Computed values

* ordered AlP₀.₈As₀.₂ (R3̄m): GGA-PBEsol bulk modulus K 104 GPa
* LiIn2BiSe2 (I-4m2): PET-MAD-S 1.6 (machine-learned potential) ΔEf -0.66 eV/atom
* Pt12CoNi2 (I4/m): r²SCAN magnetic moment per atom 0.56 μB per atom
* H₆RaSn (R3̄): r²SCAN ΔEf -0.07 eV/atom
* C₃Ge₃Si₄ (Cm), biaxial ε∥ = +0.5%, (100) plane: PET-OMAD-S (machine-learned potential) volume per atom 14.2 A^3/atom
* C₃H₂F₆O₄S₂ (P2₁): PBEsol+D3(BJ) (remark: doubtful) CBM effective mass 5.49 m_e
* FeCoNi6 (Cmcm), +1% biaxial strain in the (010) plane: MACE-MPA-0 (machine-learned potential) volume per atom 11.2 A^3/atom
* Nb3V3Fe2 (C2/m): PET-OMat-S (machine-learned potential) volume per atom 14.5 A^3/atom
* WZrS2Se2 (P3m1): r2SCAN+rVV10 volumetric mass density 6.284 g/cc, mean nearest-neighbor separation 2.554 Å, a 3.520 Å, unit-cell parameter c 12.24 Å, mean distance d_avg of the 6 nearest atoms from the Zr site 2.539 Å
* AlCuTi₄ (P4/mmm), +1.5% (110) biaxial strain, out-of-plane dimension fixed: vdW-DF3-opt1 mean density of states in a window of roughly ±0.2 eV centred on EF 0.938 states/eV per atom
* rhombohedral tetraaluminium tricarbide, +2.25% [0001]/[112̄0] shear strain: HSE computed min. direct gap 2.900 eV, hole conductivity effective mass (directional harmonic mean) 0.707 m_e, energy relative to the unstrained structure 2.099 meV per atom, shear stress 2.619 GPa
* tritin tetraoxide (P2₁/c), biaxial ε∥ = -1.5%, (100) plane: r2SCAN+rVV10 longest Sn bond length in the first coordination shell 2.108 Å, out-of-plane strain ε⊥ for the (100) orientation 0.923 %
* Cu2SiSe3 (Cmc21): PET-OMAD-S (machine-learned potential) (remark: without LO-TO splitting) top zone-centre optical mode 417 cm⁻¹
* AlAs₈Ga₃In₄ (P4̄m2), -1.5% uniaxial deformation along [110]: HSE volume per atom 25.4 A^3/atom
* 8H-SiC (P63mc): TM threshold energy for strong absorption (10 per micrometer) 4.506 eV, reflectance (589 nm) 22.54 %, refractive index n (λ = 589 nm) 2.807, k (589 nm) 0.000, refractive index n (λ = 193 nm) 3.751, k (193 nm) 1.879; vs lab value: SiC (α, wurtzite, P63mc): refractive index 2.65 (300 K)
* Mo₄Nb₃Ta₃W₄ (Amm2), ordered, space group Amm2, 33% unlike pairs: HSE computed band-gap energy 0.00 eV
* NiCuAl4 (C2/m): rVV10 (remark: doubtful: it includes the strain energy of another functional's geometry) ΔEf -0.21 eV/atom
* AgCu₃Hf₂S₄Se₂ (P1): GGA-PBEsol computed min. direct gap 0.830 eV
* Na4TeO5 (I4), +1% biaxial strain in the (110) plane, other dimensions held: HSE mean nearest-neighbor separation 2.059 Å, shortest Na–neighbor distance in the first coordination shell 2.306 Å, longest Na bond length in the first coordination shell 2.810 Å
* F₃₄Fe₇Sn₇ (C2/m): MACE-MPA-0 (machine-learned potential) (remark: not the ground state; without LO-TO splitting) top zone-centre optical mode 562 cm⁻¹
* digallium trisulfide (R3̄m), at 3 GPa: M08-SO computed band-gap energy 2.94 eV; vs lab value: Ga2S3 (Cc) at ambient pressure: band gap 3.2 eV
* cubic TiS2 (Fd-3m), -0.8% uniaxial strain along [001]: WC computed band-gap energy 0.00 eV; vs lab value: unstrained TiS2 (1T, P-3m1): band gap 0.17 eV
* CMn₂NiZn (P4/mmm): GGA-PBEsol mL (most magnetic element) 0.057 μ_B, Poisson's ratio νH in the Hill approximation 0.379, longitudinal wave velocity of the polycrystalline aggregate 6.107 km s⁻¹, isotropic aggregate VS 2.695 km s⁻¹, elastic-constant Debye temperature TD 410.3 K
* BiCd₂GeP₃Si (P1): SCAN (remark: doubtful: it includes the strain energy of another functional's geometry) ΔEf -0.05 eV/atom